Computed values

Lu-doped wurtzite Ga0.75Sc0.25N with Lu on 16.7% of cation sites, 0 GPa, one Ga28Sc12Lu8N48 quasirandom supercell, lowest of the unconstrained ferroelectric switching paths found, 48 formula units by r2SCAN+rVV10 → transition-state volume per cation 25.65 Å3, c/a ratio at the saddle point 1.497, calculated Eg (at the transition state) 2.3 eV
gas-phase dissociative electron attachment e⁻ + TeCl(SMe) → Te(SMe) + Cl⁻ by B2GP-PLYP-D3(BJ)//ωB97X-D3(BJ) (remark: not checked against measurements) → thermodynamic threshold (T = 0 K) -0.97 eV
polar orthorhombic (Pca21) ZrO2 with Lu on 6.25% of the cation sites and compensating vacancies on 1.56% of the O sites, stress-free, one quasi-random Zr30Lu2O63 cell, uniform polarization reversal with the polar and spacer layers swapping roles by LDA (remark: not checked against measurements) → energy barrier for polarization reversal 30.8 meV per formula unit, reaction energy of polarization switching, E_final − E_initial, without dopant rearrangement 15.2 meV per formula unit, Ps = ΔP/2 along the c axis 50.8 μC cm⁻²
8-layer stack of H-MoTe2 in AbA BcB CaC AbA BcB CaC AbA BcB stacking, stacking listed bottom to top, anions in uppercase by LDA (remark: not checked against measurements) → perpendicular separation of neighbouring atomic planes across the gap between layers 7 and 8 from the bottom 3.333 Å
a-InGaZnO (In:Ga:Zn = 1:2:1), O atom (bonded to 1 In and 2 Ga; 3.46 Å from the defect) at an O vacancy holding two H (charge +2; as one H on metal and a hydroxyl; the missing O was bonded to 1 Ga and 3 Zn; nearest metals Zn at 1.8 Å, Zn at 1.9 Å, Zn at 2.1 Å, Ga at 2.4 Å and In at 3.4 Å) by r²SCAN (remark: not checked against measurements; a learned potential made the glass; without the cell's charged background, about 0.2 eV higher per unit of positive charge; with the core hole its sign may differ) → initial-state O 1s core-level shift (CLS) from the mean O binding energy in the defect-free film -0.09 eV, initial-state O 1s core-level binding energy shift relative to the same atom in the defect-free structure 0.10 eV
hydroxylated monoclinic ZrO2(-111), with 4.5 bridging OH per nm², reaction OH* + AcOH → OAc* + H2O (AcOH = acetic acid), 1.33 nm² cell, gas at 10 Pa by transition-state theory on rev-vdW-DF2//r2SCAN+rVV10 (remark: not checked against measurements; an upper limit; the product isn't quite the equation's) → Ea for desorption of the gaseous product (Arrhenius, 250 °C) 0.37 eV, common logarithm of k_des in s⁻¹ for the volatile product at 250 °C 13.0
bilayer of WSSe (S-W-Se from the bottom) on MoSSe (S-Mo-Se from the bottom) midway between AbA BaB and AbA CbC stacking, stacking order: bottom → top, anions: uppercase, in-plane lattices: strained to match by r2SCAN+rVV10 (remark: not checked against measurements) → energy relative to AbA BaB stacking 21.07 meV per unit cell, interlayer distance between facing atomic planes 3.327 Å, dipole potential step (upper vacuum relative to lower vacuum) 1411.7 mV
4H-silicon carbide in P63mc, Co_{Si} defect, at the h site of Si, total magnetic moment 1 μ_B for q = 0 and 2 μ_B for q = -1, metastable configuration for q = -1 by HSE06 (remark: such values missed their lab check) → emission FWHM at 0 K for electron capture in charge state 0 0.39 eV, emission bandwidth at 0 K for hole capture by a center of charge -1 0.36 eV
amorphous In2O3 (a-In2O3), O atom (bonded to 3 In at 2.00 to 2.14 Å), quenched structure 1, no defects by LAK on r2SCAN geometries (remark: such values missed their lab check; a learned potential made the glass) → C_Q(¹⁷O) 4.80 MHz
dissociation of adsorbed CHCHC(CHC)CHCH into adsorbed CHCHC(CHC)CHC and H on Ni(111) by rev-vdW-DF2 (remark: not checked against measurements) → surface reaction energy ΔE, each adsorbate in its own cell -0.04 eV
Mo single atom + V_Se(top) in free-standing InSe monolayer by HSE06+rVV10 on r2SCAN+rVV10 geometries (remark: not checked against measurements; a trap on the path costs more to leave; from below, a trap on the path costs more to leave; the highest hop lies on one face, not in the crossing; leaving the opening costs more) → through-layer migration barrier for an atom landing on the upper face, relative to its landing site 1.16 eV, through-sheet diffusion barrier from below, starting at the landing site 0.14 eV
SiO2/Si0.5Ge0.5(001) with the substrate at its relaxed lattice constant, Ge dangling bond (backed by two Si and one Ge) (charge -1; 1.0 Å into the Si0.5Ge0.5 from the interface; nearest its centre are Ge at 0.0 Å, Si at 2.4 Å and Si at 2.5 Å) in a stack by PBEsol on HSE06 geometries (remark: atoms' shifts narrowly missed their lab check; one small model of the interface; the alloy is an ordered stand-in) → initial-state shift in the 1s binding energy of one oxygen atom caused by the defect centered 3.2 Å away -0.24 eV, initial-state shift in the 1s binding energy of one oxygen atom caused by the defect centered 3.4 Å away -0.27 eV, initial-state shift in the 2p binding energy of one silicon atom caused by the defect centered 3.6 Å away -0.34 eV, initial-state contribution to the defect-induced Si 2p binding-energy shift ΔEB of an individual atom 3.8 Å from the defect center (algebraically lower of 2 distinct shifts at that distance) -0.34 eV, defect-induced ΔEB(Si 2p) (initial state, one atom 3.8 Å from the defect center, higher of 2 distinct values there) -0.23 eV, initial-state shift in the 2p binding energy of one germanium atom caused by the defect centered 3.8 Å away -0.35 eV
ZB gallium(III) arsenide by PBEsol (partly with r2SCAN force constants) + Boltzmann transport (3- and 4-phonon and isotope scattering) (remark: only informally compared with measurements) → κL at 200 K 59.3 W m⁻¹ K⁻¹, κL at room temperature 35.9 W m⁻¹ K⁻¹, κL at 400 K 25.5 W m⁻¹ K⁻¹, κL at 600 K 15.6 W m⁻¹ K⁻¹; vs experiment: thermal conductivity 0.46 W/(cm K), or 46 W/(m K) (high resistivity)
reaction [Ag(C2H3N3)(H2O)2]⁺ ⇌ [Ag(C2H2N3)(H2O)] + H2O + H⁺ in aqueous solution, ligand, in any protonation state: 1,2,4-triazole by DLPNO-CCSD(T)/CBS//B3LYP-D4 plus ωB97M-V/SMD solvation with no outer waters and a literature proton hydration energy (remark: the same calculation in ωB97M-V/SMD missed its lab check; the method's mean absolute error on like measurements is 4.4 log units) → acid dissociation exponent at 25 °C 6.8
baddeleyite-type hafnia, (N_{O} + Si_{Hf}) complex, charge state 0, total spin 1/2, O site with CN = 4 (avg. O–Hf 2.20 Å), point group ≈ C1 by DD-PBE0 on HSE06 geometries (remark: this charge is never the stable one) → sum of Hf atomic spin populations 0.01 electrons, sum of N atomic spin populations 0.77 electrons, sum of O atomic spin populations 0.22 electrons, sum of Si atomic spin populations 0.00 electrons
(101) face of alpha-cristobalite SiO2 carrying 4.9 hydroxyls per square nanometre as single silanols, surface O atom (bonded to H and Si, and to Al of the adsorbate; donating an H bond to O; 0.1 Å below the adsorbate-free surface's top heavy atom) beside intact adsorbed AlMe2Cl, areal coverage of 0.61 per square nanometer by r2SCAN on r2SCAN+rVV10 geometries → ground-state partial charge on O from Bader analysis -1.55 e, Bader charge on O in the core-hole state, including the charge of the hole -0.99 e
reaction Al(hfac)Cl2* → AlCl2* + hfac* on Al-terminated θ-CuAl2(001), hfac: hexafluoroacetylacetonate by harmonic transition-state theory on rev-vdW-DF2 (remark: this method missed its lab check on barriers; DFT didn't follow the whole path) → log10 of the forward rate constant in s⁻¹ at 200 °C 3.6, log10 of the forward rate constant in s⁻¹ at 300 °C 5.4, log10 of the forward rate constant in s⁻¹ at 400 °C 6.6, log10 of the reactive sticking probability at 300 °C 0.0
missing O atom near the interface of amorphous HfO2 with amorphous In2O3, 2.6 Å into the amorphous In2O3 from interface 2, total charge 0, reaction: the O vacancy + H2 → 2 H on its cations by HSE06 (remark: one path at one site in one model; may include a change elsewhere in the stack; not checked against measurements) → reverse activation energy 1.26 eV
clean tungsten (110) surface, reaction Ru(EtCp)2 → C14H17Ru* + H* (by C-H scission; Ru(EtCp)2 = bis(ethylcyclopentadienyl)ruthenium), lateral cell area: 1.13 nm² by r2SCAN+rVV10 (remark: not checked against measurements) → energy of the adsorbed products relative to the separated reactants -5.04 eV
α-aluminum oxide in R-3c, Ir_{i} defect, total spin moment of 0 μB in the +3 charge state and 1 μB in the +2 charge state, with a metastable structure in the +3 charge state by r²SCAN (remark: the same atoms are lower as another defect; this method missed its lab check) → ε(+3/+2) − Ev 3.32 eV, Ec − ε(+3/+2) 3.83 eV
FeB-type YNi, r2SCAN-relaxed structure, b < c < a by r²SCAN → (ρ₀λ)_a, constant mean free path 13.7 ×10⁻¹⁶ Ω m², resistivity–mean free path product for transport along b, constant-λ approximation 11.9 ×10⁻¹⁶ Ω m², (ρ₀λ)_c, constant mean free path 25.4 ×10⁻¹⁶ Ω m², resistivity × mean free path (constant MFP, based on direction-averaged conductivity) 15.3 ×10⁻¹⁶ Ω m²
Cl/TiN(100) with 8.4 Cl atoms nm⁻² adsorbed on the originally clean surface, lateral cell area of 0.71 nm² by r2SCAN+rVV10 → broken backbonds per supercell 0.0
interstitial H atom close to the interface of HfO2/SiO2 with Si0.75Ge0.25(001) pseudomorphically strained to Si, 0.4 Å into the Si0.75Ge0.25 from interface 4, the lower (001) face of Si0.75Ge0.25 against SiO2, bonded to 2 Si at charge +1, bonded to 1 Si at charge -1, Fermi level at the VBM of Si0.75Ge0.25, against H2 molecules by HISS (remark: one site in one model; not checked against measurements) → ΔHf (q = +1) 0.43 eV, ΔHf (q = 0) 1.32 eV
the reaction SiHCl2* → SiCl2* + H* on Ir(111) by harmonic transition-state theory on RPBE//rev-vdW-DF2 (remark: the saddle is mainly another motion than the bond's breaking) → log10 of the forward rate constant in s⁻¹ at 200 °C 11.7, log10 of the forward rate constant in s⁻¹ at 300 °C 11.8, log10 of the forward rate constant in s⁻¹ at 400 °C 11.8, log10(k_rev/s⁻¹) at 300 °C, per site at unit coverages 3.7